Simulation summary

## TaN/Al₀.₈₆Sc₀.₁₄N/TaN stack in short circuit ((0001)-oriented wurtzite film, Ta-terminated (111) electrodes), single-domain film of 8 cation layers, zigzag-chain ordering of the minority cation, abrupt interfaces, rocksalt TaN coherently strained to the film
r2SCAN+rVV10 results
remark: not checked against measurements; an electrode reconstructed
out-of-plane electric field in the film (negative if it opposes the polarization): 1.0 MV/cm

## shorted MIM capacitor with a wurtzite Al₀.₆₇Sc₀.₃₃N(0001) dielectric and Mo(110) electrodes, 8 cation planes thick, ordered alloy with zigzag chains of the rarer cation, bcc Mo strained to fit the film, abrupt single-domain model, with Ta in place of the metal of the electrode's first plane at its top interface, polarized away from the top interface
TASK on r2SCAN+rVV10 geometries results
remark: not checked against measurements
out-of-plane electric field in the film (negative if it opposes the polarization): 4.6 MV/cm